Simulation summary

r²SCAN run on Ta5Co (space group C2/m) finished: mean atomic volume = 16.9 Å³/atom
optB86b-vdW run on alpha-GeSe finished: ρ_calc = 5.42 g cm⁻³, energy relative to competing phases = 6 meV/atom; vs experimental value: density = 5.6 g/cm³ (orthorhombic, 298 K)